Q: What does r2SCAN ΔSCF on r2SCAN+rVV10 geometries give for an O atom (bonded to C, and to Zn of the surface; accepting an H bond from O) of intact adsorbed HCOOH on hydroxylated wurtzite ZnO(0001) with a bridging OH density of 5.6 × 10¹⁴ cm⁻² (coverage 0.92 per nm²) (remark: the slab has an unscreened polarization field; the slab's own field lowers the top's lines by roughly 0.2 eV against the substrate's; at best metastable, as a reacted form is lower; a bond of the surface opens)?
A: The core-level O 1s binding energy (from the vacuum level of the adsorbate-free surface, calibrated to one measured line) is 534.40 eV, the core-level O 1s binding-energy shift (relative to the substrate's own line) is 1.12 eV and the initial-state part of the O 1s shift (relative to the substrate's own line) is -0.19 eV.

Q: What does PBEsol ΔSCF on r2SCAN+rVV10 geometries give for a surface O atom (bonded to Zr, and to Hf of the adsorbate; 0.6 Å above the adsorbate-free surface's top heavy atom) beside the adsorbed product of the step O-H* + O-Hf(NEtMe)3* → (O)2Hf(NEtMe)2* + HNEtMe (earlier: Hf(NEtMe)4 binds at O-H and loses NEtMe as HNEtMe) on (-111)-oriented monoclinic ZrO2 after surface hydroxylation (4.5 × 10¹⁴ OH/cm² in bridging sites) (coverage 0.75 per nm²) (remark: its lab check passed, but had no case like this; the product may have lower forms)?
A: The core-level O 1s binding energy (from the vacuum level of the adsorbate-free surface, calibrated to one measured line) is 533.76 eV and the core-level O 1s binding-energy shift (relative to the substrate's own line) is -1.07 eV.